PBEsol predicts that the (110) surface of Y4NbN5 (space group I4) (15.8 Å film) has a work function of 1.83 eV. PBEsol gives the (001) surface plane of CaCu$_{2}$In (space group #51) (14.3-Å-thick slab) a work function of 3.57 eV. v2-sregTM predicts that the (010) surface plane of PtPd$_{5}$GeSi$_{2}$ (space group #38) (5.6-Å-thick slab) (remark: doubtful: the k-mesh, or the interpolation on it, may be too coarse) has a work function of 4.69 eV. vdW-DF-cx gives the (010) surface of MnCu2Zn6 (space group C2/m) (5.7 Å film) (remark: not the ground state) a work function of 3.94 eV. HSE06 gives the (100) surface of BaZn2Al5 (space group Immm) (10.6 Å film) a work function of 3.62 eV. AM05 gives a (100)-cut slab of ordered In$_{0.25}$Ga$_{0.75}$ (film thickness ca. 8 Å, Miller indices {110} in the underlying tetragonal lattice, Sn substitution at the outermost Ga positions) a work function of 3.92 eV. LDA predicts that the (100) surface plane of Ir$_{8}$Pd (space group #139) (8.1-Å-thick slab) has a work function of 4.88 eV. HISS+SOC predicts that the (100) surface of SrAg4 (space group I4/mmm) (6.4 Å film) has a work function of 3.49 eV. r²SCAN gives the (110) surface plane of PdAuIn$_{2}$ (space group #225) (4.7-Å-thick slab) a work function of 4.44 eV. HSE06 predicts that the (10-10) surface of Ti3Pd3Ge2Si (space group P-62m) (17.0 Å film) has a work function of 3.63 eV. r²SCAN predicts that the (101) surface plane of FeRh$_{3}$Al$_{2}$ (space group #123) (11.2-Å-thick slab) has a work function of 4.11 eV. LDA predicts that a (10$\bar{1}$0)-cut slab of Sr$_{2}$Zn$_{6}$Ga$_{3}$ (around 13 Å in thickness, indices relative to the ordered structure's axes) has a work function of 3.05 eV. HISS gives the (110) surface plane of Ta$_{5}$Ru$_{3}$ (space group #123) (4.5-Å-thick slab) a work function of 4.44 eV. PBEsol gives a (100)-cut slab of PtZn$_{3}$ (approx. thickness 8 Å, Ni instead of the outermost Pt) (remark: doubtful) a work function of 4.48 eV. SCAN+rVV10 gives the (100) surface plane of RhAl$_{8}$ (space group #139) (16.8-Å-thick slab) a work function of 4.06 eV. r2SCAN+D3(BJ)-ATM gives the (11-20) surface of Ti2Ta2Ru3Cu (space group R3m) (6.6 Å film) a work function of 4.47 eV. HSE06 gives the (10$\bar{1}$0) surface plane of MnNi$_{3}$Ga$_{2}$ (space group #164) (14.0-Å-thick slab) (remark: doubtful) a work function of 4.68 eV. HSE06 gives the (010) surface of Zr2ZnAl (space group Amm2) (8.4 Å film) a work function of 3.29 eV. LDA predicts that a (110)-cut slab of YAuCuIn (approx. thickness 10 Å, Cd instead of the outermost Au) has a work function of 3.97 eV. PBEsol predicts that the (110) surface of Ta3Cr (space group P4/mmm) (6.7 Å film) has a work function of 4.79 eV. HSE06 predicts that the (110) surface of V4MoMn5 (space group P4/mmm) (4.0 Å film) has a work function of 4.61 eV. r2SCAN+SOC predicts that the (101) surface plane of Pd$_{5}$Cu$_{4}$ (space group #139) (10.1-Å-thick slab) has a work function of 4.85 eV. r²SCAN gives the (11$\bar{2}$0) surface plane of ScAu$_{2}$Zn$_{2}$Ga (space group #164) (6.7-Å-thick slab) a work function of 4.36 eV. r²SCAN predicts that the (001) surface plane of Nb$_{4}$O$_{5}$ (space group #137) (7.2-Å-thick slab) has a work function of 4.14 eV.